DFT results

## magnesia, vacancy–N complex (Vac_O–N_O), charge 0, spin 1/2, about C2v symmetry, nucleus: Mg with 5 O at 2.02 to 2.10 Å, 3.12 Å from the atom with the most spin, mean of 2 alike
r2SCAN on HSE06 geometries results
remark: the isotropic part lacks core polarization
²⁵Mg Fermi contact term a_iso: -11.7 MHz
b(²⁵Mg) = (A∥ − a)/2: -1.47 MHz

## aluminium nitride, Mg–Mg complex (Mg_Al–Mg_Al), charge +1, spin 3/2, about C1 symmetry, nucleus: Mg with 4 N at 1.97 to 2.12 Å, part of the defect, 2.09 Å from the atom with the most spin
r2SCAN on HSE06 geometries results
remark: the isotropic part lacks core polarization
²⁵Mg Fermi contact term a_iso: 4.62 MHz
b(²⁵Mg) = (A∥ − a)/2: 0.68 MHz